At the r2SCAN+rVV10 level, a surface O atom (bonded to 3 Ru, and to Al of the adsorbate; 0.1 Å above the adsorbate-free surface's top heavy atom) beside intact adsorbed AlMe2Cl on Ru(0001), with a quarter layer of O in hcp hollows (2×2) (coverage 0.99 per nm²) shows a d_min(O–Ru) of 2.08 Å, a largest bond length d(O–Ru) of 2.10 Å and an O–Al(ads) bond length of 1.84 Å.